Compound; Symmetry; Functional; Volumetric mass density [g cm⁻³]; Mean nearest-neighbour (NN) spacing [Å]; Cell length a [Å]; Cell parameter along the c axis [Å]; Mean W-site bond distance (CN = 4) [Å]
WGeO4; P4/mmm; rev-vdW-DF2; 9.016; 2.108; 3.452; 4.954; 2.099